Simulation summary

| compound | space group | case | theory | quadrupole coupling eQVzz/h of ²⁷Al [MHz] | net spin on the atom (in its Voronoi cell) [electrons] |
|---|---|---|---|---|---|
| wurtzite aluminium nitride | - | S–vacancy defect pair (S(N)–v(Al)), charge 0, spin 1, about Cs symmetry, nucleus: Al with 3 N at 1.86 to 1.87 Å and 1 S at 2.25 Å, 3.83 Å from the atom with the most spin, mean of 2 alike | PBEsol on HSE06 geometries | 8.82 | 0.013 |
| alpha-aluminum(III) oxide | R-3c | Rh in an interstitial position (Rh(i)), charge +1, spin 1, about S6 symmetry, nucleus: Al with 6 O at 1.82 to 2.09 Å and 1 Rh at 2.24 Å, 2.24 Å from the atom with the most spin, mean of 2 alike | PBEsol on HSE06 geometries | -6.22 | -0.008 |